First-principles data

r²SCAN predicts that Zr5Si [R32] (in the Ti5Si lattice) has an average nearest-neighbor distance ⟨d_NN⟩ of 2.716 Å and a mean distance between the Zr site and its first-shell neighbors of 2.813 Å.

PBEsol gives KLiTe [P-6m2] (on the lattice of KLiSe) an average nearest-neighbor distance ⟨d_NN⟩ of 2.807 Å and an average distance from the Te site to its 3 nearest neighbors of 2.495 Å.

r²SCAN gives In3HfN4 [Pm-3m] ((110) in-plane biaxial strain of +1.6%, no out-of-plane cell relaxation) an average nearest-neighbor distance ⟨d_NN⟩ of 2.356 Å, a minimum first-shell coordination distance d_min of In of 2.356 Å and a d_max from In to its first coordination shell of 2.374 Å.

r²SCAN predicts that Be2CdZn2S5 [R3m] (on the lattice of Be2CdZn2Se5) has an average nearest-neighbor distance ⟨d_NN⟩ of 2.324 Å and a mean distance between the S site and its first-shell neighbors of 2.392 Å.